DFT results

MgRhCu in Imma by r²SCAN => nearest neighbours (Cu–Cu) 2.41 Å, nearest neighbours (Rh–Cu) 2.50 Å, nearest neighbours (Mg–Rh) 2.89 Å
monoclinic SrReO4F in C2/m by r²SCAN => nearest neighbours (Re–O) 1.72 Å, nearest neighbours (Sr–F) 2.31 Å
orthorhombic RbGdHgSe3 in Cmcm by r²SCAN+rVV10 => nearest neighbours (Hg–Se) 2.59 Å, nearest neighbours (Gd–Se) 2.93 Å, nearest neighbours (Rb–Se) 3.43 Å
NiCu4Au5 in P4/mmm by r²SCAN => nearest neighbours (Ni–Au) 2.64 Å, nearest neighbours (Cu–Au) 2.68 Å
hexagonal BaSrIn2Sn2 in P63/mmc by r²SCAN => nearest neighbours (In–Sn) 2.95 Å, nearest neighbours (Sr–In) 3.29 Å, nearest neighbours (Ba–Sn) 3.59 Å
C12H10CdCl2N6S2 in P2/c by r²SCAN+rVV10 => nearest neighbours (H–Cl) 2.13 Å, nearest neighbours (Cd–N) 2.20 Å
monoclinic MnAl2 in C2/c by r²SCAN => nearest neighbours (Mn–Al) 2.64 Å
triclinic C18H14Cl4CuN4O10 in P-1 by r²SCAN+rVV10 => nearest neighbours (Cu–O) 1.93 Å
rhombohedral CuNbO3 in R-3c by r²SCAN => nearest neighbours (Cu–O) 1.97 Å, nearest neighbours (Nb–O) 2.01 Å
monoclinic Ba3IrIn in P21/c by r²SCAN => nearest neighbours (Ir–Ir) 2.51 Å, nearest neighbours (Ir–In) 2.74 Å, nearest neighbours (Ba–Ir) 2.90 Å, nearest neighbours (Ba–In) 3.55 Å
tetragonal Mg3Pt12Sb in P4/mmm by r²SCAN => nearest neighbours (Mg–Pt) 2.76 Å, nearest neighbours (Pt–Pt) 2.77 Å, nearest neighbours (Pt–Sb) 2.79 Å
tetragonal Ca2NiPt3Ga4 in P-4m2 by r²SCAN => nearest neighbours (Ni–Ga) 2.46 Å, nearest neighbours (Pt–Ga) 2.46 Å, nearest neighbours (Ca–Pt) 3.19 Å
Ba2ZnSb in Amm2 by r²SCAN+rVV10 => nearest neighbours (Zn–Sb) 2.96 Å, nearest neighbours (Ba–Zn) 3.52 Å, nearest neighbours (Ba–Sb) 3.54 Å
hexagonal YSi2 by r²SCAN => nearest neighbours (Si–Si) 2.35 Å, nearest neighbours (Y–Si) 3.08 Å
monoclinic Au4AlGe in C2/c by r²SCAN => nearest neighbours (Au–Ge) 2.60 Å, nearest neighbours (Au–Al) 2.64 Å
tetragonal Ga2SiSe in I-42d by r²SCAN => nearest neighbours (Ga–Si) 2.38 Å, nearest neighbours (Ga–Se) 2.56 Å
BaAgMgF7 in P21/c by r²SCAN => nearest neighbours (Mg–F) 1.90 Å, nearest neighbours (Ag–F) 2.04 Å, nearest neighbours (Ba–F) 2.61 Å
orthorhombic K3I2Br in Immm by r²SCAN+rVV10 => nearest neighbours (K–Br) 3.30 Å, nearest neighbours (K–I) 3.44 Å
HfAu6Al in C2/m by r²SCAN => nearest neighbours (Au–Al) 2.71 Å, nearest neighbours (Hf–Au) 2.82 Å
tetragonal Nb2Ge in P4/nmm by r²SCAN => nearest neighbours (Nb–Ge) 2.66 Å, nearest neighbours (Nb–Nb) 2.66 Å
monoclinic Ca2NpO5 in C2/c by r²SCAN+U => nearest neighbours (Np–O) 1.99 Å, nearest neighbours (Ca–O) 2.26 Å
tetragonal Fe2Rh5Pt in I4/mmm by r²SCAN => nearest neighbours (Fe–Rh) 2.68 Å, nearest neighbours (Rh–Pt) 2.68 Å, nearest neighbours (Rh–Rh) 2.68 Å
cubic Ni6Ga2H in Fm-3m by r²SCAN => nearest neighbours (Ni–H) 1.80 Å, nearest neighbours (Ni–Ga) 2.52 Å
tetragonal SrPtZnGe2 in I-4m2 by r²SCAN => nearest neighbours (Pt–Ge) 2.55 Å, nearest neighbours (Zn–Ge) 2.55 Å, nearest neighbours (Sr–Ge) 3.31 Å
monoclinic NaSr2AcTe4 in P2/m by r²SCAN+rVV10 => nearest neighbours (Na–Te) 3.27 Å, nearest neighbours (Ac–Te) 3.29 Å, nearest neighbours (Sr–Te) 3.31 Å
cubic Ho3Cu3Sb4 in I-43d by r²SCAN => nearest neighbours (Cu–Sb) 2.64 Å, nearest neighbours (Ho–Cu) 2.91 Å
tetragonal Ti3Pd12Al in P4/mmm by r²SCAN => nearest neighbours (Ti–Pd) 2.69 Å, nearest neighbours (Pd–Pd) 2.74 Å, nearest neighbours (Pd–Al) 2.75 Å
triclinic C7H8AgN3O4 in P-1 by r²SCAN+rVV10 => nearest neighbours (Ag–N) 2.11 Å, nearest neighbours (Ag–O) 2.23 Å
monoclinic La2Mg2Sb3 in C2/m by r²SCAN+rVV10 => nearest neighbours (Mg–Sb) 2.80 Å, nearest neighbours (La–Sb) 3.22 Å
tetragonal Mg2AgBi in P4/mmm by r²SCAN => nearest neighbours (Mg–Ag) 3.11 Å, nearest neighbours (Mg–Bi) 3.11 Å
trigonal BaSrPt2As2 in P-3m1 by r²SCAN+rVV10 => nearest neighbours (Pt–As) 2.47 Å, nearest neighbours (Sr–Pt) 3.30 Å, nearest neighbours (Ba–As) 3.43 Å
Ca2LaPaO6 in R3 by r²SCAN => nearest neighbours (Pa–O) 2.19 Å, nearest neighbours (Ca–O) 2.31 Å, nearest neighbours (La–O) 2.37 Å